According to DD-RSH-CAM, indium-site aluminum (Al$_{In}$) in wurtzite indium nitride (space group P6$_{3}$mc) has a distance between Al and its nearest neighbor N in the 0 charge state of 1.93 Å and a Δr(Al) from the lattice site, q = 0 of 0.01 Å. According to DFT-HSE06, silicon-site aluminum (Al$_{Si}$) in beta-silicon nitride has a distance between Al and its nearest neighbor N in the 0 charge state of 1.81 Å, a Δr(Al) from the lattice site, q = 0 of 0.08 Å, a distance between Al and its nearest neighbor N in the -1 charge state of 1.83 Å and a Δr(Al) from the lattice site, q = -1 of 0.03 Å.